compound, symmetry, system, method, calculated band gap [eV]
tetragonal CaGeHg, P4/nmm, -, PBEsol, 0.00
Sn6AsTe3S2, C2/m, "(010) surface, 12.7 Å film", HSE06, 0.00
hexagonal FrScSe2, P63/mmc, "(11-20) surface plane, t_film = 10.0 Å", vdW-DF2, 1.34
Sc3Rh2In3, P-62m, "(10-10) surface, 19.2 Å film", HISS, 0.00
cubic F6FeLa, Fm-3m, "(001) surface plane, t_film = 4.3 Å", PBEsol+U+SOC, 2.82
hexagonal lanthanum yttrium oxide, P6/mmm, "(10-11) surface plane, t_film = 4.0 Å", HSE12, 4.11
Mo3Ru2Ni, P-6m2, "(11-20) surface, 6.8 Å film", r²SCAN+rVV10, 0.00
monoclinic CuInPd4, C2/m, -, LDA, 0.00
tetragonal AlCa6Zn, I4/mmm, "(100) surface plane, t_film = 13.2 Å", HSE06, 0.00
Sc2Te4Y, -, "(001) film, film thickness ~13 Å, plane indexed on the ordered lattice, S replacing the outermost Te atoms", HSE06, 0.00
monoclinic Ge2SSb4Te7, Pm, "sheet, 1-layer", rVV10, 0.46
Ta2MoMn, P4/mmm, "(110) surface, 4.4 Å film", HSEsol, 0.00